DFT results

| Crystal | Space group | Case | Theory | Remark | Surface energy per unit area [J/m^2] |
|---|---|---|---|---|---|
| Ti2IrCo2Al | Amm2 | (010) surface, 7.5 Å film | DFT (PBE) | doubtful: it includes the strain energy of another functional's geometry | 2.24 |
| Ta3CN2 | Amm2 | (0 1 0)-oriented surface, 13.7 Å slab | DFT (PBEsol) | - | 3.47 |
| Al2CO | P-6m2 | (11-20) surface, 3.5 Å film | DFT (PBE) | doubtful: it includes the strain energy of another functional's geometry | 1.12 |
| Pb3Cd2Se5 | C2/m | (010) surface, 12.0 Å film | LAK | doubtful: it includes the strain energy of another functional's geometry | 0.19 |